Computed values

When a Ga atom (bonded to 5 O; 2.89 Å from the defect) at interstitial H (charge +1; as a hydroxyl; nearest metals In at 2.5 Å, In at 2.6 Å, Ga at 2.9 Å, In at 3.2 Å and In at 3.5 Å) in amorphous InGaZnO4 of low density (5.53 g/cm³) is calculated with r2SCAN meta-GGA (remark: such values missed their lab check; a learned potential made the glass), the quadrupole interaction constant C_Q of the ⁷¹Ga nucleus is 5.6 MHz and the quadrupolar asymmetry parameter ηQ is 0.81.
We ran r2SCAN meta-GGA on a Ga atom (bonded to 5 O at 1.84 to 2.07 Å) in amorphous indium-gallium oxide (1:2 In:Ga) (sample 5, generated by quenching, no defect introduced) (remark: such values missed their lab check; a learned potential made the glass; the sign means little, as η is near 1) and found that its quadrupole interaction constant C_Q of the ⁷¹Ga nucleus is -15.3 MHz and its quadrupolar asymmetry parameter ηQ is 0.92.
When a Ga atom (bonded to 5 O; 3.07 Å from the defect) at an O vacancy (charge 0; the missing O was bonded to 3 Ga; nearest metals Ga at 1.5 Å, Ga at 1.6 Å, Ga at 2.8 Å, Ga at 3.1 Å and Ga at 3.7 Å) in amorphous gallium-zinc oxide (5:1 Ga:Zn) is calculated with r2SCAN meta-GGA (remark: such values missed their lab check; a learned potential made the glass), the quadrupole interaction constant C_Q of the ⁷¹Ga nucleus is 12.4 MHz and the quadrupolar asymmetry parameter ηQ is 0.84.
We ran LAK on r2SCAN geometries on a Ga atom (neighbours O at 1.81, 1.82, 1.82 and 2.01 Å; nearest metal In at 2.85 Å; 2.9 Å from the defect) at an O vacancy (charge +2; the missing O was bonded to 1 In, 2 Ga and 1 Zn; nearest metals Zn at 2.4 Å, Ga at 2.5 Å, In at 2.8 Å, Ga at 2.9 Å and Ga at 3.5 Å) in amorphous In-Ga-Zn oxide (In:Ga:Zn = 3:2:1) (remark: such values missed their lab check; a learned potential made the glass) and found that its quadrupole interaction constant C_Q of the ⁷¹Ga nucleus is 30.9 MHz and its quadrupolar asymmetry parameter ηQ is 0.25.
When a Ga atom (bonded to 5 O; 3.66 Å from the defect) at an O vacancy holding one H (charge -1; as H on metal; the missing O was bonded to 1 In and 2 Ga; nearest metals Ga at 1.6 Å, Ga at 2.0 Å, In at 2.2 Å, Ga at 3.3 Å and Ga at 3.3 Å) in amorphous In-Ga oxide (In:Ga = 1:5) is calculated with HSE06 on r2SCAN geometries (remark: such values missed their lab check; a learned potential made the glass; metals trap two of the electrons, and in HSE06 such forms are almost never as stable as charge +1), the quadrupole interaction constant C_Q of the ⁷¹Ga nucleus is -12.8 MHz.
We ran r2SCAN meta-GGA on a Ga atom (bonded to 6 O; to 5 O without the defect; 3.95 Å from the defect) at interstitial H (charge -1; as H on metal; nearest metals In at 1.8 Å, In at 2.2 Å, In at 2.5 Å, Ga at 3.0 Å and Ga at 3.2 Å) in amorphous indium-gallium oxide (1:1 In:Ga) (remark: such values missed their lab check; a learned potential made the glass; usually not the lowest form at this charge) and found that its quadrupole interaction constant C_Q of the ⁷¹Ga nucleus is -23.7 MHz and its quadrupolar asymmetry parameter ηQ is 0.38.
When a Ga atom (bonded to 4 O; 3.73 Å from the defect) at an O vacancy (charge +2; the missing O was bonded to 2 Ga and 1 Zn; nearest metals Ga at 2.0 Å, Ga at 2.3 Å, Ga at 2.6 Å, Zn at 2.7 Å and In at 3.4 Å) in amorphous In-Ga-Zn oxide (In:Ga:Zn = 1:4:1) is calculated with r2SCAN meta-GGA (remark: such values missed their lab check; a learned potential made the glass; includes a lasting rearrangement of the glass), the quadrupole interaction constant C_Q of the ⁷¹Ga nucleus is 11.4 MHz and the quadrupolar asymmetry parameter ηQ is 0.64.
When a Ga atom (bonded to 4 O; 3.46 Å from the defect) at interstitial H (charge -1; as a hydroxyl; nearest metals Zn at 2.3 Å, Zn at 2.3 Å, Zn at 2.5 Å, Zn at 2.6 Å and Zn at 2.8 Å) in amorphous In-Ga-Zn oxide (In:Ga:Zn = 2:1:3) is calculated with LAK on r2SCAN geometries (remark: such values missed their lab check; a learned potential made the glass; metals trap two of the electrons, and in HSE06 such forms are almost never as stable as charge +1; includes a lasting rearrangement of the glass), the quadrupole interaction constant C_Q of the ⁷¹Ga nucleus is 7.4 MHz.
When a Ga atom (bonded to 4 O; 3.66 Å from the defect) at an O vacancy with one H 2.2 Å away (charge -1; as H on metal; the missing O was bonded to 3 Ga; the metals nearest to the vacant site are Ga at 1.6 Å, Ga at 1.6 Å, Ga at 2.5 Å, Ga at 3.2 Å and Ga at 3.3 Å) in amorphous In-Ga-Zn oxide (In:Ga:Zn = 1:3:2) is calculated with LAK on r2SCAN geometries (remark: such values missed their lab check; a learned potential made the glass; metals trap two of the electrons, and in HSE06 such forms are almost never as stable as charge +1), the quadrupole interaction constant C_Q of the ⁷¹Ga nucleus is 28.4 MHz.
We ran HSE06 on r2SCAN geometries on a Ga atom (bonded to 4 O at 1.82 to 1.92 Å) in amorphous In-Ga-Zn oxide (In:Ga:Zn = 1:3:6) (defect-free, quenched sample 7) (remark: such values missed their lab check; a learned potential made the glass) and found that its quadrupole interaction constant C_Q of the ⁷¹Ga nucleus is 17.2 MHz.
We ran r2SCAN meta-GGA on a Ga atom (bonded to 5 O; 2.40 Å from the defect) at interstitial H (charge +1; as a hydroxyl; nearest metals Ga at 2.4 Å, In at 2.6 Å, In at 2.7 Å, In at 2.9 Å and In at 3.1 Å) in amorphous In-Ga oxide (In:Ga = 3:1) (remark: such values missed their lab check; a learned potential made the glass) and found that its quadrupole interaction constant C_Q of the ⁷¹Ga nucleus is 14.6 MHz and its quadrupolar asymmetry parameter ηQ is 0.41.
When a Ga atom (bonded to 4 O; 2.42 Å from the defect) at an O vacancy holding two H (charge 0; as two H on metals; the missing O was bonded to 1 In and 2 Ga; nearest metals Ga at 1.8 Å, In at 2.2 Å, Ga at 2.4 Å, Ga at 3.4 Å and Ga at 3.8 Å) in a-In–Ga–Zn–O with cation ratio In:Ga:Zn = 2:3:1 is calculated with HSE06 on r2SCAN geometries (remark: such values missed their lab check; a learned potential made the glass), the quadrupole interaction constant C_Q of the ⁷¹Ga nucleus is 28.8 MHz.